Calculated properties

When CsAu(OH)2 (space group P1) is calculated with r2SCAN, the magnetization M is 0.00 μB per atom.
When TiThO4 (space group No. 141) is calculated with r2SCAN, the magnetization M is 0.00 μB per atom.
When Sn3PtIr2Ca3 (space group No. 189) is calculated with r2SCAN, the magnetization M is 0.00 μB per atom.
We ran r²SCAN+rVV10 on PbCa3F4 (space group No. 123) and found that its magnetization M is 0.00 μB per atom.